Computed values

The etch step (*CH2)Si(CH3)3 + HF(g) → *CH3 + SiF(CH3)3(g) (HF breaking the last Si-C back bond) on hydroxylated (101) face of α-cristobalite (SiO2) bearing 4.9 Q³ silanols per nm² (1.63 nm² cell) was studied in transition-state theory on r2SCAN+rVV10 (remark: this method missed its lab check on barriers), where its log10 of the reaction rate per free site in s⁻¹ from the gas phase at 1 Torr and 25 °C equals -10.3, its log10 of the reaction rate per free site in s⁻¹ from the gas phase at 1 Torr and 250 °C equals -5.0, its log10 of the reaction rate per free site in s⁻¹ from the gas phase at 1 Torr and 600 °C equals -2.2, its decadic logarithm of the barrier-crossing rate constant in s⁻¹ from the adsorbed state at 25 °C equals -10.1, its decadic logarithm of the barrier-crossing rate constant in s⁻¹ from the adsorbed state at 250 °C equals -0.4 and its decadic logarithm of the barrier-crossing rate constant in s⁻¹ from the adsorbed state at 600 °C equals 4.8.